Computed values

With r²SCAN + T-matrix and Boltzmann transport, we obtain for C-site Ru (Ru_C) in 3C-silicon carbide (#216) (charge q = 0, n_def = 1×10²⁰ cm⁻³) (remark: this method missed its lab check; may not be converged in the phonon mesh) a κ_L (300 K, defect mass perturbation only) of 207 W/m-K and a phonon thermal conductivity at 300 K with defect-induced force-constant changes but no mass difference of 281 W/m-K.